La2CoSn (R3m), -1.6% biaxial strain in the (11-20) plane by DFT (PBEsol) -> mean atomic volume 23.5 Å³ per atom
Pb4Cd2S3Se3 (C2/m, #12), uniaxial strain ∥ [010]: +2.25%, transverse dimensions constant by r2SCAN meta-GGA -> lowest zone-center optical phonon frequency (negative if imaginary) -40.39 cm^-1
MAX-phase V2CGe, shear strain of +3.38% between the [1-100] and [11-20] directions by MS-PBEl -> density of states within about 0.2 eV of the Fermi energy 0.584 states/eV per atom
Zr2Si2TeSe (P4mm, #99), (110) biaxial strain, ε = +1% by mBEEF (remark: doubtful: it relaxed to a cell whose proportions differ from the given one's by over 8%) -> theoretical band gap 0.00 eV